DFT results

Task: estimate the SevenNet-0 (machine-learned potential) result for Br1 Cl1 I2 K2 Mg1 (space group Immm).
Answer: Debye temperature ΘD from the average sound velocity 150.5 K

Task: estimate the SevenNet-0 (machine-learned potential) result for Au8 Cu1 Mn3 (space group C2/m).
Answer: Debye temperature ΘD from the average sound velocity 118.7 K

Q: What does DFT-PBEsol give for Cu3 Ru1 (space group I4/mmm)?
A: The Debye temperature ΘD from the average sound velocity is 384.1 K.

Task: estimate the DFT-PBEsol result for lithium platinate (space group C2/m).
Answer: Debye temperature ΘD from the average sound velocity 408.7 K

Task: estimate the DFT-PBEsol result for Ag4 Cl5 Li1 (space group I4/m).
Answer: Debye temperature ΘD from the average sound velocity 166.6 K

Q: What does DFT-PBEsol give for KAcPH (space group P4/nmm)?
A: The Debye temperature ΘD from the average sound velocity is 243.3 K.

Q: What does DFT-PBEsol give for zinc silicon nitride (space group P3m1)?
A: The Debye temperature ΘD from the average sound velocity is 672.6 K.

Task: estimate the DFT-PBEsol result for Ge1 O8 Ti3 (space group P2/m).
Answer: Debye temperature ΘD from the average sound velocity 761.8 K

Task: estimate the DFT-PBEsol result for TlMgYCl6 (space group P312).
Answer: Debye temperature ΘD from the average sound velocity 162.6 K

Task: estimate the DFT-PBEsol result for YInGa (space group P3m1).
Answer: Debye temperature ΘD from the average sound velocity 263.8 K

Q: What does DFT (r2SCAN) give for Mo2 Ni1 Ru1 (space group P4/mmm)?
A: The Debye temperature ΘD from the average sound velocity is 476.2 K.

Q: What does DFT-PBEsol give for Be1 Ge2 N4 Zn1 (space group I-4)?
A: The Debye temperature ΘD from the average sound velocity is 698.9 K.

Task: estimate the hybrid DFT (HSE06) result for Pt3 Ta5 (space group Cmmm).
Answer: Debye temperature ΘD from the average sound velocity 265.4 K

Task: estimate the DFT-PBEsol result for Sr2RuRhFe2Si4 (space group C222).
Answer: Debye temperature ΘD from the average sound velocity 430.5 K

Task: estimate the DFT-PBEsol result for Sr4GeS5 (space group I4).
Answer: Debye temperature ΘD from the average sound velocity 311.2 K

Q: What does DFT-PBEsol give for LuSb2O4Cl (space group P4/mmm)?
A: The Debye temperature ΘD from the average sound velocity is 351.6 K.

Q: What does HISS give for Cu1 Ni1 Ru1 Ta1 (space group Pmmm)?
A: The Debye temperature ΘD from the average sound velocity is 414.8 K.

Q: What does PET-OMat-S (machine-learned potential) give for As6 Ga4 In3 P1 (space group Cm)?
A: The Debye temperature ΘD from the average sound velocity is 280.4 K.

Task: estimate the DFT-PBEsol result for C2 Ta1 W2 (space group Immm).
Answer: Debye temperature ΘD from the average sound velocity 481.6 K

Q: What does hybrid DFT (HSE06) give for Ag1 Sc1 Si1 (space group P-6m2)?
A: The Debye temperature ΘD from the average sound velocity is 410.2 K.

Task: estimate the DFT-PBEsol result for B4 W3 Zr1 (space group Pmm2).
Answer: Debye temperature ΘD from the average sound velocity 567.3 K

Task: estimate the hybrid DFT (HSE06) result for La1 Mg1 N1 O1 (space group Pmc21).
Answer: Debye temperature ΘD from the average sound velocity 327.1 K

Q: What does MACE-MPA-0 (machine-learned potential) give for In3 Pd3 Pt3 Sc2 Zr1 (space group Imm2)?
A: The Debye temperature ΘD from the average sound velocity is 200.5 K.

Task: estimate the PET-MAD-S 1.6 (machine-learned potential) result for ordered K0.5Rb0.5IBr0.5Cl0.5 (space group P1).
Answer: Debye temperature ΘD from the average sound velocity 111.3 K

Task: estimate the PET-OMat-S (machine-learned potential) result for ordered ZrNbSn0.5Ge0.5 (space group Cmcm).
Answer: Debye temperature ΘD from the average sound velocity 317.9 K

Task: estimate the PET-OMAD-S (machine-learned potential) result for KCuAgBiCl6 (space group R3).
Answer: Debye temperature ΘD from the average sound velocity 98.35 K

Task: estimate the PET-OMat-S (machine-learned potential) result for Al1 Sn1 Ta1 (space group Imma).
Answer: Debye temperature ΘD from the average sound velocity 274.6 K

Q: What does hybrid DFT (HSE06) give for Bi1 Nb1 Ti2 (space group P4/mmm)?
A: The Debye temperature ΘD from the average sound velocity is 347.9 K.

Q: What does BEEF-vdW give for K2TeCl4 (space group I4/mmm)?
A: The Debye temperature ΘD from the average sound velocity is 158.8 K.

Task: estimate the DFT-PBEsol result for Be1 S2 Zn1 (space group Pmn21).
Answer: Debye temperature ΘD from the average sound velocity 478.9 K

Task: estimate the hybrid DFT (HSE06) result for SrMgLaIn (space group P4mm).
Answer: Debye temperature ΘD from the average sound velocity 202.9 K

Q: What does DFT-PBEsol give for In4 N1 P2 Sb1 (space group P3m1)?
A: The Debye temperature ΘD from the average sound velocity is 231.4 K.